With r2SCAN meta-GGA, we obtain for the 99Ru Mössbauer spectrum of ScRuPdSn (F-43m) an isomer shift against Ru metal (Ru) of -0.51 mm/s and a quadrupole coupling (Ru) of 0.00 mm/s.

With r2SCAN meta-GGA, we obtain for the 99Ru Mössbauer spectrum of Y2Ru2Zn3 (C2/m) an isomer shift against Ru metal (Ru) of 0.08 mm/s, a quadrupole coupling (Ru) of 0.54 mm/s, a field gradient Vzz (Ru) of 7.02 ×10²¹ V/m² and a field gradient's asymmetry (Ru) of 0.69.

Calculations on the 99Ru Mössbauer spectrum of K3Ba2RuO6 (C2/m) with r2SCAN meta-GGA yield an isomer shift against Ru metal (Ru) of -0.09 mm/s, a quadrupole coupling (Ru) of 0.04 mm/s, a field gradient Vzz (Ru) of 0.46 ×10²¹ V/m² and a field gradient's asymmetry (Ru) of 0.96.

With r2SCAN meta-GGA, we obtain for the 99Ru Mössbauer spectrum of BaRuZn2Ge (P4/mmm) an isomer shift against Ru metal (Ru) of -0.24 mm/s, a quadrupole coupling (Ru) of 0.09 mm/s, a field gradient Vzz (Ru) of 1.16 ×10²¹ V/m² and a field gradient's asymmetry (Ru) of 0.00.

With r2SCAN meta-GGA, we obtain for the 99Ru Mössbauer spectrum of Sc6NiRu (I4/mmm) an isomer shift against Ru metal (Ru) of 0.11 mm/s, a quadrupole coupling (Ru) of -0.17 mm/s, a field gradient Vzz (Ru) of -2.20 ×10²¹ V/m² and a field gradient's asymmetry (Ru) of 0.00.

With r2SCAN meta-GGA, we obtain for the 99Ru Mössbauer spectrum of AgRuO4F (C2/m) an isomer shift against Ru metal (Ru) of 0.84 mm/s, a quadrupole coupling (Ru) of -0.38 mm/s, a field gradient Vzz (Ru) of -4.89 ×10²¹ V/m² and a field gradient's asymmetry (Ru) of 0.02.

With r2SCAN meta-GGA, we obtain for the 99Ru Mössbauer spectrum of SrCaRu2Ge2 (P4mm) an isomer shift against Ru metal (Ru) of -0.47 mm/s, a quadrupole coupling (Ru) of 0.58 mm/s, a field gradient Vzz (Ru) of 7.54 ×10²¹ V/m² and a field gradient's asymmetry (Ru) of 0.00.

Calculations on the 99Ru Mössbauer spectrum of Mg2Ni2RuZn5 (P4/mbm) with r2SCAN meta-GGA yield an isomer shift against Ru metal (Ru) of -0.65 mm/s, a quadrupole coupling (Ru) of 0.31 mm/s, a field gradient Vzz (Ru) of 3.96 ×10²¹ V/m² and a field gradient's asymmetry (Ru) of 0.00.

Calculations on the 99Ru Mössbauer spectrum of RuSiP3O11 (R-3c) with r2SCAN meta-GGA yield an isomer shift against Ru metal (Ru) of -0.70 mm/s, a quadrupole coupling (Ru) of 1.57 mm/s, a field gradient Vzz (Ru) of 20.3 ×10²¹ V/m² and a field gradient's asymmetry (Ru) of 0.00.

With r2SCAN+rVV10, we obtain for the 99Ru Mössbauer spectrum of C11H12ClF3N2O2RuS (P-1) an isomer shift against Ru metal (Ru) of -0.57 mm/s, a quadrupole coupling (Ru) of 0.70 mm/s, a field gradient Vzz (Ru) of 9.04 ×10²¹ V/m² and a field gradient's asymmetry (Ru) of 0.15.

With r2SCAN meta-GGA, we obtain for the 99Ru Mössbauer spectrum of Sr2RuGa2 (C2/m) an isomer shift against Ru metal (Ru) of -0.35 mm/s, a quadrupole coupling (Ru) of -0.24 mm/s, a field gradient Vzz (Ru) of -3.06 ×10²¹ V/m² and a field gradient's asymmetry (Ru) of 0.06.

Calculations on the 99Ru Mössbauer spectrum of ZrRuIrSn (I-4m2) with r2SCAN meta-GGA yield an isomer shift against Ru metal (Ru) of -0.56 mm/s, a quadrupole coupling (Ru) of 0.10 mm/s, a field gradient Vzz (Ru) of 1.33 ×10²¹ V/m² and a field gradient's asymmetry (Ru) of 0.00.